Calculated properties

Q: What does RPBE give for ClHSr in #129?
A: The static relative permittivity is 11.4.

Task: estimate the GGA-PBEsol result for CdF₄Sr in #166 (at 8 GPa).
Answer: static relative permittivity 6.6

Task: estimate the GGA-PBEsol result for AlN₂Y in #166.
Answer: static relative permittivity 34.2

Experimentally, unstrained Se (hexagonal (grey, metallic), P3121) has a static permittivity of 8.5 (at 3.3 cm wavelength).
Task: estimate the PBE+D3(BJ) result for gray selenium (Se) (+3% uniaxial strain along [11-20], other dimensions held) (remark: doubtful).
Answer: static relative permittivity 22.5